DFT results

| Formula | Symmetry | Functional | Result | measured |
|---|---|---|---|---|
| BiCu3Se4 | I-42m | PBEsol with spin–orbit coupling | ρ<sub>a</sub>(300 K) 85 μΩ-cm; electrical resistivity along the c axis at 300 K 100 μΩ-cm | - |
| ordered RhIn<sub>0.2</sub>Al<sub>0.8</sub> | P4/mmm | r²SCAN | ρ<sub>a</sub>(300 K) 6.2 μΩ-cm; electrical resistivity along the c axis at 300 K 7.0 μΩ-cm | - |
| LaPtGa6 | P4/mmm | PBEsol with spin–orbit coupling | ρ<sub>a</sub>(300 K) 21 μΩ-cm; electrical resistivity along the c axis at 300 K 42 μΩ-cm | - |
| bismuth indium telluride (Bi<sub>2</sub>InTe<sub>4</sub>) | R-3m | PBEsol with spin–orbit coupling | ρ<sub>a</sub>(300 K) 120 μΩ-cm; electrical resistivity along the c axis at 300 K 96 μΩ-cm | - |
| vanadium gold gallium carbide (V<sub>4</sub>AuGaC<sub>2</sub>) | P-6m2 | r²SCAN | ρ<sub>a</sub>(300 K) 20 μΩ-cm; electrical resistivity along the c axis at 300 K 57 μΩ-cm | - |
| nickel silicide (Ni<sub>2</sub>Si) | Pmmn | r²SCAN | ρ<sub>a</sub>(300 K) 11 μΩ-cm; resistivity ρ<sub>b</sub> at T = 300 K 7.8 μΩ-cm; electrical resistivity along the c axis at 300 K 25 μΩ-cm | Ni2Si (orthorhombic, Pnma): resistivity = 25 μΩ cm (approximate) |
| Ta<sub>2</sub>GaC MAX phase | - | r²SCAN | ρ<sub>a</sub>(300 K) 15 μΩ-cm; electrical resistivity along the c axis at 300 K 53 μΩ-cm | - |
| α-WB | - | r²SCAN | ρ<sub>a</sub>(300 K) 14 μΩ-cm; electrical resistivity along the c axis at 300 K 19 μΩ-cm | WB (β, orthorhombic Bf CrB-type, Cmcm): resistivity = 25 μΩ cm |
| barium platinum arsenide (BaPtAs<sub>2</sub>) | Cmcm | PBEsol with spin–orbit coupling | ρ<sub>a</sub>(300 K) 36 μΩ-cm; resistivity ρ<sub>b</sub> at T = 300 K 110 μΩ-cm; electrical resistivity along the c axis at 300 K 30 μΩ-cm | - |
| ordered Zr<sub>0.75</sub>Ti<sub>0.25</sub>N | R-3m | r²SCAN | ρ<sub>a</sub>(300 K) 22 μΩ-cm; electrical resistivity along the c axis at 300 K 21 μΩ-cm | - |
| calcium zirconium nickel arsenide (CaZrNi<sub>2</sub>As<sub>2</sub>) | P6<sub>3</sub>/mmc | r²SCAN | ρ<sub>a</sub>(300 K) 26 μΩ-cm; electrical resistivity along the c axis at 300 K 130 μΩ-cm | - |
| scandium titanium nitride (Sc<sub>4</sub>TiN<sub>5</sub>) | I4/mmm | r²SCAN | ρ<sub>a</sub>(300 K) 26 μΩ-cm; electrical resistivity along the c axis at 300 K 52 μΩ-cm | - |
| Ca-Mg-Rh compound CaMg<sub>2</sub>Rh | Pnma | r²SCAN | ρ<sub>a</sub>(300 K) 23 μΩ-cm; resistivity ρ<sub>b</sub> at T = 300 K 15 μΩ-cm; electrical resistivity along the c axis at 300 K 23 μΩ-cm | - |
| Y2Rh2CuSi3 | Amm2 | r²SCAN | ρ<sub>a</sub>(300 K) 22 μΩ-cm; resistivity ρ<sub>b</sub> at T = 300 K 36 μΩ-cm; electrical resistivity along the c axis at 300 K 19 μΩ-cm | - |
| tetragonal YC<sub>2</sub> | I4/mmm | r²SCAN | ρ<sub>a</sub>(300 K) 18 μΩ-cm; electrical resistivity along the c axis at 300 K 10 μΩ-cm | resistivity = 89 μΩ cm (tetragonal) |
| strontium rhodium arsenide (SrRh<sub>4</sub>As<sub>2</sub>) | P4<sub>2</sub>/mnm | r²SCAN | ρ<sub>a</sub>(300 K) 50 μΩ-cm; electrical resistivity along the c axis at 300 K 13 μΩ-cm | - |